First-principles data

Formula & Symmetry & Method & Result \\
\hline
Ti$_2$NbC$_2$Si & P6$_3$mc & rSCAN & average volume per atom 12.2 A^3/atom \\
Li2Ca2Br3Cl3 & P1 & DFT-HSE06 & mixing energy relative to LiCaCl$_3$ and LiCaBr$_3$ in the R3c structure 3.060 meV atom⁻¹ \\